With TASK, we obtain for a regular Ge-Ge bond near the interface of nitrided GeO2 on Ge(001) (0.1 Å into the amorphous GeO2 from interface 2, at a site bonded to 3 Ge + 1 O) (remark: one site in one model; one charge is only metastable; not converged with the cell's size; the same calculation in HSE06 missed its lab check) an ε(0/-1) − E_VBM, Ge of 1.77 eV. With HISS, we obtain for interstitial O near the interface of HfO2 on Ge(001) (0.5 Å into the Ge from interface 1, the upper (001) face of Ge against HfO2, bonded to 2 Ge at charge +2, bonded to 1 Ge + 1 Hf at charge -2) (remark: one site in one model; a metastable level in HSE06; the defect moves or rebonds away from this site; its depth differs with its charge; the same calculation in HSE06 missed its lab check) an ε(-1/-2) − E_VBM, Ge of 0.48 eV.